Simulation summary

According to DFT (PBEsol), a (1 0 0)-oriented surface of YFePdSi2 (I-4m2) (9.9 Å film) has a WF of 4.26 eV.

According to vdW-DF-cx, Zr2SbP (P6_3/mmc) has an average DOS within approximately ±0.2 eV of the Fermi level of 0.258 states/eV per atom.

According to r2SCAN+rVV10, the point defect Fe_Sn in Sc2TiSnN (P4/mmm) (12.5% Fe) has a spin polarisation in the vicinity of the Fermi level of -2.31 % and a maximum site-projected spin moment of 2.791 Bohr magnetons.

According to DFT (r2SCAN), Rb2TeSe2 (Cmc2_1) has an incompressibility of 16 GPa.